## homogeneous gas-phase protolytic reaction between MoBr4 and N2H4 producing Mo(NH2NH)Br3 and HBr
PBE0-D3(BJ)//ωB97X-D3(BJ) results
remark: the same calculation in ωB97M-V missed its lab check on activation energies; the saddle lies below the separated products
activation enthalpy at 298 K (from separated reactants, triplet path): -18.0 kJ/mol

## gas-phase oxidative-addition pathway from IrH(CO)3 + CH3CH2I to IrH(C2H5)I(CO)3
PW6B95-D3(BJ)//ωB97X-D3(BJ) results
remark: the same calculation in ωB97M-V missed its lab check on activation energies; backside and radical paths weren't searched
activation enthalpy at 298 K (from separated reactants, singlet path): 103.9 kJ/mol